Calculated properties

crystal	symmetry	case	method	remark	result
Ge3C	P-4m2, tetragonal	-	GFN1-xTB (tight binding)	-	minimum optical phonon frequency ω_min at the Γ point (imaginary modes negative) 78.81 cm⁻¹
TaNbN2	Pc	-	PET-OMAD-S (machine-learned potential)	-	minimum optical phonon frequency ω_min at the Γ point (imaginary modes negative) 151.2 cm⁻¹
Zn3InAlO6	R3m	-	PET-MAD-S 1.6 (machine-learned potential)	-	minimum optical phonon frequency ω_min at the Γ point (imaginary modes negative) 55.01 cm⁻¹
lithium hexafluoroaurate (LiAuF6)	R-3, rhombohedral	+1.6% biaxial strain in the (0001) plane	DFT (r2SCAN)	-	minimum optical phonon frequency ω_min at the Γ point (imaginary modes negative) 120.4 cm⁻¹
titanium orthosilicate (TiSiO4)	P2, monoclinic	+3% uniaxial strain along [001], other dimensions held	DFT-PBEsol	-	minimum optical phonon frequency ω_min at the Γ point (imaginary modes negative) 34.16 cm⁻¹
CsAgO	I4/mmm, tetragonal	+2% biaxial strain in the (001) plane	PET-MAD-S 1.6 (machine-learned potential)	-	minimum optical phonon frequency ω_min at the Γ point (imaginary modes negative) 34.95 cm⁻¹
MnNbO4	Cmmm, orthorhombic	-	MACE-MPA-0 (machine-learned potential)	not the ground state	minimum optical phonon frequency ω_min at the Γ point (imaginary modes negative) -45.99 cm⁻¹
NaCu3OS	R3m	-	DFT-PBE	-	minimum optical phonon frequency ω_min at the Γ point (imaginary modes negative) 71.88 cm⁻¹; mean clamped-ion dielectric constant 5.190; direction-averaged n(0) 2.278
NiCu7In4	P-3m1	-	PET-OMat-S (machine-learned potential)	-	minimum optical phonon frequency ω_min at the Γ point (imaginary modes negative) 25.13 cm⁻¹
K5CuSb2	R-3m, rhombohedral	-1.2% biaxial strain in the (0001) plane	DFT-PBEsol	-	minimum optical phonon frequency ω_min at the Γ point (imaginary modes negative) 38.78 cm⁻¹
germanium oxide (GeO2)	I4_1/amd, tetragonal	-	PET-OMAD-S+D3(BJ) (machine-learned potential)	-	minimum optical phonon frequency ω_min at the Γ point (imaginary modes negative) 196.0 cm⁻¹
TaRhCo2	P4/mmm, tetragonal	-	DFT-PBEsol	-	minimum optical phonon frequency ω_min at the Γ point (imaginary modes negative) 138.9 cm⁻¹
Cd4TeS3	P-43m	+2.4% uniaxial strain along [111], other dimensions held	DFT (LDA)	-	minimum optical phonon frequency ω_min at the Γ point (imaginary modes negative) 47.65 cm⁻¹
HgRuP2	R3m, rhombohedral	-	SevenNet-0 (machine-learned potential)	-	minimum optical phonon frequency ω_min at the Γ point (imaginary modes negative) -28.91 cm⁻¹
WMo	R-3m, rhombohedral	at 9 GPa	DFT-PBEsol	-	minimum optical phonon frequency ω_min at the Γ point (imaginary modes negative) 140.0 cm⁻¹
SrCaNi5Zn5	Cmm2, orthorhombic	-	MACE-MPA-0 (machine-learned potential)	-	minimum optical phonon frequency ω_min at the Γ point (imaginary modes negative) 49.04 cm⁻¹